DFT results

PBE0-D3(BJ)//ωB97X-D3(BJ) run on formation of the ZrCl(OH)⁺/Cl⁻ ion pair in electron collisions with free ZrCl2(OH) molecules (remark: not checked against measurements) finished: Eth (thermochemical, 0 K) = 8.47 eV
B2GP-PLYP-D3(BJ)//ωB97X-D3(BJ) run on the gas-phase dissociative ionization e⁻ + RhCp(NMe3) → Rh(NMe3) + Cp⁺ + 2 e⁻ (remark: not checked against measurements) finished: Eth (thermochemical, 0 K) = 11.67 eV
r²SCAN-D4//ωB97X-D3(BJ) run on SiH3⁻ + Ga DEA channel of gaseous Ga(SiH3) (remark: not checked against measurements) finished: Eth (thermochemical, 0 K) = 0.86 eV
B2GP-PLYP-D3(BJ)//ωB97X-D3(BJ) run on gas-phase dissociative electron attachment e⁻ + ZrCpCl3 → ZrCpCl2⁻ + Cl (remark: not checked against measurements; a ground state's spin is unsure) finished: Eth (thermochemical, 0 K) = 3.94 eV
B2GP-PLYP-D3(BJ)//ωB97X-D3(BJ) run on dissociative electron attachment to gas-phase IrH(CO)2 producing IrH(CO)⁻ and CO (remark: not checked against measurements; includes a large, rough spin-orbit shift) finished: Eth (thermochemical, 0 K) = 0.10 eV
r²SCAN-D4//ωB97X-D3(BJ) run on gas-phase dissociative electron attachment e⁻ + SiMe3(OH) → SiMe3 + OH⁻ (remark: not checked against measurements) finished: Eth (thermochemical, 0 K) = 3.74 eV
r²SCAN-D4//ωB97X-D3(BJ) run on gas-phase ion-pair formation e⁻ + In(vinyl)3 → In(vinyl)2⁺ + C2H3⁻ + e⁻ (remark: not checked against measurements) finished: Eth (thermochemical, 0 K) = 8.32 eV
B2GP-PLYP-D3(BJ)//ωB97X-D3(BJ) run on the gas-phase dissociative ionization e⁻ + MnF3 → MnF2 + F⁺ + 2 e⁻ (remark: not checked against measurements) finished: Eth (thermochemical, 0 K) = 20.30 eV
B2GP-PLYP-D3(BJ)//ωB97X-D3(BJ) run on gas-phase dissociative electron attachment e⁻ + MgMe(NH2) → Mg(NH2)⁻ + CH3 (remark: not checked against measurements) finished: Eth (thermochemical, 0 K) = 1.70 eV
CCSD(T)//ωB97X-D3(BJ) run on dissociative electron attachment to gas-phase AsH2Br yielding AsH2⁻ + Br (remark: not checked against measurements) finished: Eth (thermochemical, 0 K) = 1.31 eV
PBE0-D3(BJ)//ωB97X-D3(BJ) run on gas-phase dissociative ionization e⁻ + MoCl3(OEt) → MoCl2(OEt) + Cl⁺ + 2 e⁻ (remark: not checked against measurements) finished: Eth (thermochemical, 0 K) = 16.38 eV
CCSD(T)//ωB97X-D3(BJ) run on the gas-phase dissociative ionization e⁻ + AlCl2(NMe3) → AlCl(NMe3)⁺ + Cl + 2 e⁻ (remark: not checked against measurements) finished: Eth (thermochemical, 0 K) = 10.66 eV
PBE0-D3(BJ)//ωB97X-D3(BJ) run on dissociative ionization of gaseous PdO by electron impact to give Pd + O⁺ + 2 e⁻ (remark: not checked against measurements) finished: Eth (thermochemical, 0 K) = 16.23 eV
r²SCAN-D4//ωB97X-D3(BJ) run on the gas-phase dissociative ionization e⁻ + Zr(OiPr)3 → Zr(OiPr)2 + OiPr⁺ (rearranged) + 2 e⁻ (remark: not checked against measurements; a ground state's spin is unsure) finished: Eth (thermochemical, 0 K) = 10.82 eV
r²SCAN-D4//ωB97X-D3(BJ) run on production of PF3⁻ plus IrH(PF3)2 by dissociative attachment of a free electron to vapor-phase IrH(PF3)3 (remark: not checked against measurements) finished: Eth (thermochemical, 0 K) = 2.46 eV
r²SCAN-D4//ωB97X-D3(BJ) run on e + NbF5(AsH3) → F + NbF4(AsH3)+ + 2e (dissociative ionization, gas phase) (remark: not checked against measurements) finished: Eth (thermochemical, 0 K) = 12.68 eV
CCSD(T)//ωB97X-D3(BJ) run on the gas-phase dissociative electron attachment e⁻ + Se(SiMe3)Cl → SeCl⁻ + SiMe3 (remark: not checked against measurements) finished: Eth (thermochemical, 0 K) = 0.95 eV
B2GP-PLYP-D3(BJ)//ωB97X-D3(BJ) run on the gas-phase dissociative ionization e⁻ + RhCp(C2H4) → RhCp + C2H4⁺ + 2 e⁻ (remark: not checked against measurements) finished: Eth (thermochemical, 0 K) = 12.41 eV
B2GP-PLYP-D3(BJ)//ωB97X-D3(BJ) run on gas-phase dissociative ionization e⁻ + NiH(acac) → NiH⁺ + acac + 2 e⁻, acac: acetylacetonato (remark: not checked against measurements) finished: Eth (thermochemical, 0 K) = 12.17 eV
r²SCAN-D4//ωB97X-D3(BJ) run on reaction FeF(CO)2(g) + e⁻ → FeF(CO)⁺(g) + CO(g) + 2e⁻ (remark: not checked against measurements; a ground state's spin is unsure) finished: Eth (thermochemical, 0 K) = 9.54 eV
B2GP-PLYP-D3(BJ)//ωB97X-D3(BJ) run on the gas-phase dissociative electron attachment e⁻ + PMe → P + CH3⁻ (remark: not checked against measurements) finished: Eth (thermochemical, 0 K) = 2.70 eV
CCSD(T)//ωB97X-D3(BJ) run on gas-phase dissociative ionization e⁻ + Mo(Me-amd) → Mo⁺ + Me-amd + 2 e⁻, Me-amd: N,N'-dimethylacetamidinato (remark: not checked against measurements) finished: Eth (thermochemical, 0 K) = 9.84 eV
r²SCAN-D4//ωB97X-D3(BJ) run on loss of H⁻ from Hf(O)H on gas-phase electron attachment to leave neutral HfO (remark: not checked against measurements) finished: Eth (thermochemical, 0 K) = 1.99 eV
B2GP-PLYP-D3(BJ)//ωB97X-D3(BJ) run on the gas-phase dissociative ionization e⁻ + Mn(MeCp)(CO)3 → Mn(MeCp)(CO)2⁺ + CO + 2 e⁻ (remark: this method's mean absolute error is over its lab check's limit; the double hybrid and the other functionals disagree) finished: Eth (thermochemical, 0 K) = 10.20 eV
PBE0-D3(BJ)//ωB97X-D3(BJ) run on gas-phase dissociative ionization e⁻ + InCl2(NMe2) → InCl2 + NMe2⁺ + 2 e⁻ (remark: not checked against measurements; a ground state's spin is unsure; the ion is taken intact, though it has a lower isomer) finished: Eth (thermochemical, 0 K) = 10.89 eV
B2GP-PLYP-D3(BJ)//ωB97X-D3(BJ) run on the gas-phase dissociative ionization e⁻ + GaCl3(SMe2) → GaCl2(SMe2) + Cl⁺ + 2 e⁻ (remark: not checked against measurements) finished: Eth (thermochemical, 0 K) = 17.30 eV
ωB97M-V//ωB97X-D3(BJ) run on the gas-phase dissociative electron attachment e⁻ + Si(O)MeCl → Si(O)Me⁻ + Cl (remark: not checked against measurements) finished: Eth (thermochemical, 0 K) = 2.69 eV
PBE0-D3(BJ)//ωB97X-D3(BJ) run on gas-phase dissociative electron attachment e⁻ + RhCp(CO)(PF3) → Rh(CO)(PF3)⁻ + Cp (remark: not checked against measurements) finished: Eth (thermochemical, 0 K) = 1.53 eV
ωB97M-V//ωB97X-D3(BJ) run on the gas-phase dissociative electron attachment e⁻ + AsOBr2 → AsOBr⁻ + Br (remark: not checked against measurements) finished: Eth (thermochemical, 0 K) = -1.10 eV
CCSD(T)//ωB97X-D3(BJ) run on electron-induced heterolytic dissociation GeH3(SiH3) → GeH3⁻ + SiH3⁺ in the gas phase (remark: not checked against measurements) finished: Eth (thermochemical, 0 K) = 9.59 eV
r²SCAN-D4//ωB97X-D3(BJ) run on gas-phase ion-pair formation e⁻ + IrCp2 → IrCp⁺ + Cp⁻ + e⁻ (remark: not checked against measurements) finished: Eth (thermochemical, 0 K) = 9.34 eV
r²SCAN-D4//ωB97X-D3(BJ) run on the gas-phase dissociative electron attachment e⁻ + MnI(CO) → Mn(CO) + I⁻ (remark: not checked against measurements; a ligand is only loosely held, with no true bond) finished: Eth (thermochemical, 0 K) = 0.77 eV